Calculated properties

crystal & space group & functional & result \\
\hline
TiTa$_{6}$W$_{5}$ & Immm, No. 71 & DFT-r2SCAN & number of electrons in occupied 3d states per Ti atom 2.8; centre of gravity of the occupied Ti 3d states with respect to the Fermi energy -1.43 eV; number of electrons in occupied 5d states per Ta atom 4.0; centre of gravity of the occupied Ta 5d states with respect to the Fermi energy -2.08 eV; number of electrons in occupied 5d states per W atom 5.0; centre of gravity of the occupied W 5d states with respect to the Fermi energy -2.03 eV \\
CuZn$_{3}$InS$_{5}$ & P1, No. 1 & DFT-r2SCAN & number of electrons in occupied 5p states per In atom 1.6; number of electrons in occupied 3p states per S atom 5.0; occupied S 3p band centre relative to the VBM -3.61 eV \\
Ag$_{2}$AuBi & Cmcm, No. 63 & DFT-r2SCAN & number of electrons in occupied 6p states per Bi atom 3.5; centre of gravity of the occupied Bi 6p states with respect to the Fermi energy -3.44 eV \\
K$_{2}$HgZn$_{2}$Se$_{4}$ & C2/m, No. 12 & r2SCAN+rVV10 & number of electrons in occupied 4p states per Se atom 5.2; occupied Se 4p band centre relative to the VBM -2.55 eV \\